Compound, System, Functional, Remark, Position of the +1/-1 charge transition level relative to the valence-band maximum of 4H-SiC [eV], "ε(+1/-1) relative to the conduction band minimum of 4H-SiC, measured downward [eV]", Fermi level above the amorphous SiO2 VBM at which charge states +1 and -1 have equal formation energy [eV], E_CBM(a-SiO2) − ε(+1/-1) [eV]
interstitial hydrogen near the interfaces of SiO2 with the two polar faces of 4H-SiC (model 3), "4.7 Å into the 4H-SiC from interface 2, the C face, (000-1), of 4H-SiC against SiO2, bonded to 1 C at charge +1, bonded to 3 Si at charge -1", DFT-HSE06, one site in one model; this method missed its lab check, 1.84, 1.29, 4.54, 2.93